According to DFT (PBEsol), LaFe4Al8 (space group I4/mmm, #139) (ferromagnetic (110) planes stacked antiferromagnetically) has a total magnetic moment per atom of 0.00 μB per atom.
According to DFT (PBEsol), Mn3Fe4Co (space group P2/m, #10) (5 GPa) has a total magnetic moment per atom of 1.62 μB per atom.
At the rVV10 level, Ru2RhCo4Ni (space group P4/mmm, #123) shows a total magnetic moment per atom of 0.65 μB per atom.
At the HSE06 hybrid DFT level, MnNF (space group Pmn2_1, #31) (4 GPa) shows a total magnetic moment per atom of 0.00 μB per atom.
At the r2SCAN+rVV10 level, FePd3Ag (space group Cmcm, #63) shows a total magnetic moment per atom of 0.83 μB per atom.
At the vdW-DF2 level, Sc4Co2PdZn (space group R-3m, #166) (ferromagnetic (10-10) planes stacked antiferromagnetically) shows a total magnetic moment per atom of 0.00 μB per atom.
At the r2SCAN meta-GGA level, MoAu2 (space group P6/mmm) shows a total magnetic moment per atom of 0.30 μB per atom.
At the OFR2 level, Ag2MnGeS4 (space group I-4) (spins up-up-down) shows a total magnetic moment per atom of 0.21 μB per atom.